First-principles data

| formula | symmetry | system | method | remark | result |
|---|---|---|---|---|---|
| NASICON-type AgSn$_2$(PO$_4$)$_3$ | - | - | DFT (r2SCAN) | - | per cent change in a-axis length for a unit-cell volume change of 1 per cent 0.28; axial strain ε$_c$ (%) at a volume strain of 1% 0.44 |
| BiGaRuO$_6$ | No. 102 | - | DFT (r2SCAN) | - | mean phonon frequency ⟨ω⟩ for Bi atoms 145 1/cm; mean phonon frequency ⟨ω⟩ for Ga atoms 211 1/cm; mean phonon frequency ⟨ω⟩ for Ru atoms 267 1/cm; mean phonon frequency ⟨ω⟩ for O atoms 438 1/cm |
| AgTeO$_3$ | No. 11 | - | DFT (r2SCAN) | - | calculated band-gap energy 1.7 eV |
| MgPd2PtO6 | Cmmm | electrons | r²SCAN with spin–orbit coupling | The undoped crystal's own electrons and holes change the coefficient by 10 μV/K or more up to 10²⁰ per cm³ at 300 K, up to 10²¹ at 600 K and up to 10²¹ at 900 K, and the second set's often at heavier doping and lower temperature too. Those values, of which some even have their sign reversed, hang on the gap, and on giving electrons and holes the same relaxation time. r2SCAN usually makes a gap too narrow. HSE06 gives these bands a gap of 0.32 eV | Seebeck coefficient at 900 K and a carrier concentration of 1e+18 cm⁻³ 82 μV K⁻¹; Seebeck coefficient at 900 K and a carrier concentration of 1e+19 cm⁻³ 81 μV K⁻¹; Seebeck coefficient at 900 K and a carrier concentration of 1e+20 cm⁻³ 73 μV K⁻¹; Seebeck coefficient at 900 K and a carrier concentration of 1e+21 cm⁻³ -34 μV K⁻¹ |
| AgAsF$_6$ | No. 148 | p-type transport | HSE06 with spin–orbit coupling | The holes are so heavy that they may hop rather than move in bands, which the calculation assumes | Seebeck coefficient at 600 K and a carrier concentration of 1e+18 cm⁻³ 897 μV K⁻¹; Seebeck coefficient at 600 K and a carrier concentration of 1e+19 cm⁻³ 698 μV K⁻¹; Seebeck coefficient at 600 K and a carrier concentration of 1e+20 cm⁻³ 500 μV K⁻¹; Seebeck coefficient at 600 K and a carrier concentration of 1e+21 cm⁻³ 300 μV K⁻¹ |
| Ba2CaIn2As4 | C2/m | at 300 K | r²SCAN+rVV10 | - | median free path ℓ of the phonons that carry heat 25 nm; median phonon group velocity (heat-carrying modes) 1.9 km/s; thermal-conductivity-weighted median phonon lifetime 11 ps |
| brownmillerite (Ca$_2$FeAlO$_5$) | - | - | r²SCAN+U | - | rms atomic displacement of calcium per Cartesian direction at 298 K 0.086 Å; rms atomic displacement of iron per Cartesian direction at 298 K 0.072 Å; rms atomic displacement of aluminum per Cartesian direction at 298 K 0.064 Å; rms atomic displacement of oxygen per Cartesian direction at 298 K 0.086 Å |
| weberite-type Nd$_3$NbO$_7$ | No. 62 | - | DFT (r2SCAN) | - | rms atomic displacement of neodymium per Cartesian direction at 0 K 0.033 Å; rms atomic displacement of niobium per Cartesian direction at 0 K 0.032 Å; rms atomic displacement of oxygen per Cartesian direction at 0 K 0.059 Å |